monoclinic AgAu<sub>8</sub>Ga<sub>2</sub> (space group C2/m) | r2SCAN | ⟨V<sub>Bader</sub>⟩(Ag): 15.7 Å^3 | ⟨V<sub>Bader</sub>⟩(Au): 18.9 Å^3 | ⟨V<sub>Bader</sub>⟩(Ga): 12.2 Å^3